Q: What does rev-vdW-DF2//r²SCAN+rVV10 give for the reaction H2O(g) → OH* + H* (dissociative adsorption; OH goes to the In atom and H to the P atom) at two bonded surface atoms (bare In and bare P) on clean InP(110) (1.47 nm² cell) (remark: r2SCAN+rVV10 missed its lab check on barriers)?
A: The Ea (from the adsorbed state) is 1.27 eV, the ETS relative to the separated reactants is 0.42 eV and the reverse activation barrier from an intermediate is 0.13 eV.

Task: estimate the ωB97M-V//r²SCAN+rVV10 result for the ligand transfer F* + ZrCl4 → Cl* + ZrFCl3, which hands Cl to a top Si atom (originally bonded to 3 O and 1 F) on alpha-cristobalite SiO2 (101) surface bearing 4.9 F per square nanometre (cell area 1.63 nm²) (remark: r2SCAN+rVV10 missed its lab check on barriers; a higher saddle may lie on the way).
Answer: intrinsic activation energy (relative to the adsorbed reactant) 0.96 eV, TS energy relative to separated reactants 0.47 eV, activation energy of the reverse reaction, measured from the adsorbed products 0.70 eV and overall activation energy with desorption included, taken as the largest climb from any state to a later one 0.96 eV

Q: What does r²SCAN+rVV10 give for the reaction O-H* + InCp → O-In* + CpH (first ligand exchange) on (0001) surface of α-Al2O3, hydroxylated with 15.3 bridging OH per nm² (simulation cell of area 1.37 nm²) (remark: this method missed its lab check on barriers)?
A: The Ea (from the adsorbed state) is 1.23 eV, the ETS relative to the separated reactants is 0.67 eV, the reverse barrier height measured from the adsorbed product state is 0.61 eV and the effective barrier with desorption included (largest climb from any state to a later one along the reaction path) is 1.23 eV.

Task: estimate the HSE06-D3(BJ)//r²SCAN+rVV10 result for the etch step NF3(g) → F (on 1 Mg) + NF2 (on 3 Mg and 1 O), with the surface's O-Mg and Mg-O parted (NF3 breaking its N-F bond) on bare MgO(100) (1.41 nm² cell) (remark: not checked against measurements).
Answer: energy barrier from the adsorbed reactants to the transition state 1.53 eV, barrier height relative to the separated reactants 1.24 eV, reverse barrier height 1.85 eV and overall activation barrier ΔE‡ (largest uphill difference between any state and a subsequent one) 1.53 eV

Task: estimate the r²SCAN+rVV10 result for the reaction Ta-N + CH3OH → Ta-OCH3 + H-N of one molecule with one Ta-N bond in Ta3N5 in the amorphous state (one bond chosen for a low-lying TS, d(Ta–N) = 1.98 Å, ∠Ta–N–Ta = 95° and 159° from this bond, 5 N on the attacked Ta, 3 Ta on the leaving N) (remark: barely checked against measurements; a learned potential made the glass; other bonds change too; probably about 0.2 eV too low, to judge by coupled cluster on molecules; the search is unsure in glasses with a metal; includes the molecule's move from another atom, where it may react more easily; the attacked bond doesn't fully break).
Answer: Ea (from the molecule's lowest state next to the bond) 0.53 eV

Q: What does HSE06-D3(BJ)//r²SCAN+rVV10 with a ωB97M-V cluster correction give for the etch step (*Si)GeF3 + HF(g) → *SiH + GeF4(g) (HF breaking the last Ge-Si back bond; once the site has reacted with 2 HF) on Si0.5Ge0.5(100)-(2×1):H (one H per dimer atom) (initial d(Ge-F) = 1.73, 1.75, 1.75 Å and d(Ge-Si) = 2.39 Å at the reacting Ge, 2.39 Å bond broken, cell area 1.22 nm²) (remark: r2SCAN+rVV10 missed its lab check on barriers; one random arrangement of the alloy)?
A: The energy barrier from the adsorbed reactants to the transition state is 2.37 eV and the barrier height relative to the separated reactants is 2.01 eV.

Q: What does r²SCAN+rVV10 give for the etch step (*Si)(*SiF)SiF2 + F(g) → (*SiF)SiF3 + *Si• (F• breaking the Si-Si back bond; once the site has reacted with 1 F2) on Si(110), with one F on each top Si atom (1.25 nm² cell) (remark: this method missed its lab check on barriers; for an etchant aimed at that atom, though a free one may go elsewhere; no saddle was found; semilocal DFT tends to lower or remove radicals' barriers)?
A: The activation energy relative to the start of the reaction path is 0.00 eV.

Task: estimate the HSE06-D3(BJ)//r²SCAN+rVV10 result for the etch step *SbH + HF(g) → F (on 1 Ga) + *SbH-H (HF splitting its H-F bond; once the site has reacted with 1 HF) on unpassivated GaSb(110) surface (in-plane cell area of 1.58 nm²) (remark: not checked against measurements).
Answer: energy barrier from the adsorbed reactants to the transition state 1.15 eV, barrier height relative to the separated reactants 0.53 eV and reverse barrier height 0.48 eV

Q: What does rev-vdW-DF2//r²SCAN+rVV10 give for the reaction N-GaMe2* + N → N-GaMe(CH2)* + NH (hydrogen abstraction by a radical; following N-H* + GaMe3 → N-GaMe2* + CH4; the grafted Ga is bonded to one N and one NH2 of the surface) on GaN(10-10), with one NH2 on each top Ga and one H on each top N (0.99 nm² cell) (remark: not checked against measurements)?
A: The Ea (from the adsorbed state) is 0.65 eV, the ETS relative to the separated reactants is 0.55 eV, the reverse barrier height measured from the adsorbed product state is 0.03 eV and the effective barrier with desorption included (largest climb from any state to a later one along the reaction path) is 0.85 eV.

Q: What does HSE06-D3(BJ)//r²SCAN+rVV10 give for the etch step *GaF2 + HF(g) → *GaF2-F + H (on 1 As), where F is shared with Ga (HF splitting its H-F bond; once the site has reacted with 2 HF) on unpassivated GaAs(110) surface (in-plane cell area of 1.35 nm²) (remark: not checked against measurements; a barrierless path may exist; the molecule first splits at other atoms)?
A: The activation energy relative to an intermediate is 0.55 eV, the barrier height relative to the separated reactants is -0.31 eV and the reverse activation energy from an intermediate is 0.61 eV.

Q: What does RPBE//r²SCAN+rVV10 give for the reaction SiHCl3(g) → SiCl3* + H* (dissociative adsorption) at the two atoms of one dimer (bare Si and bare Si) on 3C-SiC(001)-2×1 with the rest of the surface covered by H (surface supercell of 1.52 nm²) (remark: r2SCAN+rVV10 missed its lab check on barriers)?
A: The activation barrier from the adsorbed state is 0.42 eV, the transition state energy with respect to the isolated reactants is 0.71 eV, the activation energy of the reverse reaction is 2.46 eV and the Ea,overall (largest energy increase from any state to a later one) is 0.71 eV.

Task: estimate the rev-vdW-DF2//r²SCAN+rVV10 result for the etch step *InF + HF(g) → *InF-F + H (on 1 As) (HF splitting its H-F bond; once the site has reacted with 1 HF) on unpassivated In0.5Ga0.5As(110) surface (in-plane cell area of 1.46 nm²) (remark: not checked against measurements; a higher saddle may lie on the way; the alloy is an ordered stand-in; the saddle covers only a later part of the step).
Answer: energy barrier from the adsorbed reactants to the transition state 0.96 eV and barrier height relative to the separated reactants -0.16 eV

Q: What does r²SCAN+rVV10 give for the reaction H2O → OH* + H* (dissociative adsorption) on clean Al(111) (surface supercell of 1.10 nm²) (remark: this method missed its lab check on barriers)?
A: The activation barrier from the adsorbed state is 0.69 eV, the transition state energy with respect to the isolated reactants is 0.27 eV and the activation energy of the reverse reaction is 0.88 eV.

Task: estimate the r²SCAN+rVV10 result for the reaction Ge-H* + TiCl4 → Ge-Cl* + TiHCl3 (ligand's swap with surface hydrogen) on dimerized Ge(100)-(2×1), θ(H) = 1 ML, one H on every dimer atom (surface supercell of 1.28 nm²) (remark: not checked against measurements).
Answer: activation barrier from the adsorbed state 1.12 eV, transition state energy with respect to the isolated reactants 0.70 eV, reverse reaction barrier relative to the adsorbed product state 0.08 eV and overall reaction barrier, maximum energy rise from any state to a subsequent state, including product desorption 1.60 eV

Task: estimate the RPBE//r²SCAN+rVV10 result for the reaction OH* + EtOH → OEt* + H2O (surface group's replacement) on hydroxylated rutile SnO2(110), with 4.7 terminal OH and 4.7 bridging OH per nm² (1.29 nm² cell) (remark: not checked against measurements; a lower path may exist; sensitive to the slab's thickness).
Answer: activation barrier from the adsorbed state 0.89 eV, transition state energy with respect to the isolated reactants 0.77 eV and reverse reaction barrier relative to the adsorbed product state 0.43 eV

Q: What does HSE06-D3(BJ)//r²SCAN+rVV10 give for the ligand transfer F* + AlCl2(CH3) → Cl* + AlFCl(CH3), which hands Cl to a top Zn atom (originally bonded to 5 F) on ZnF2(110) (1.65 nm² cell) (remark: r2SCAN+rVV10 missed its lab check on barriers; no saddle was found)?
A: The intrinsic activation energy (relative to the adsorbed reactant) is 2.12 eV.